DFT results

- zirconium sulfide Zr2S3 (space group P-31c, no. 163), Xe(i)^{0} center, in the sulfur-rich limit, using a cell of 40 atoms: PBEsol energy of formation 5.34 eV